{"formula": "CoCl₂", "case": "atomically thin sheet", "xc": "DFT (LDA)", "workfunction [eV]": 6.1}
{"formula": "NbS₂", "case": "atomically thin sheet", "xc": "DFT-PBE", "workfunction [eV]": 6.1}
{"formula": "ZrSnSe₄", "case": "atomically thin sheet", "xc": "DFT-PBEsol", "workfunction [eV]": 5.8}
{"formula": "MoZrTiS₆", "case": "atomically thin sheet", "xc": "DFT-r2SCAN", "workfunction [eV]": 5.9}
{"formula": "WHfTe₄", "case": "atomically thin sheet, biaxially strained in plane by +1%", "xc": "DFT-PBEsol", "workfunction [eV]": 5.1}
{"formula": "WPI", "case": "atomically thin sheet, biaxially strained in plane by +1.5%", "xc": "DFT-r2SCAN", "remark": "doubtful", "workfunction [eV]": 3.2}
{"formula": "TaS₂", "case": "atomically thin sheet, biaxially strained in plane by +1.2%", "xc": "DFT-PBE", "workfunction [eV]": 6.1}
{"formula": "SnVS₄", "case": "atomically thin sheet", "xc": "DFT-PBEsol", "workfunction [eV]": 5.9}
{"formula": "ordered ZrTa₀.₅Nb₀.₅S₂Se₂", "case": "atomically thin sheet, biaxially strained in plane by +0.75%", "xc": "rev-vdW-DF2", "remark": "doubtful", "workfunction [eV]": 5.5}
{"formula": "VSSe", "case": "sheet, +0.5% biaxial strain in its plane", "xc": "DFT-PBEsol", "workfunction [eV]": 5.2}
{"formula": "NbMoS₄", "case": "atomically thin sheet, biaxially strained in plane by -1%", "xc": "MS2", "workfunction [eV]": 6.1}
{"formula": "MoTe₂", "case": "atomically thin sheet", "xc": "DFT-PBE", "workfunction [eV]": 4.5}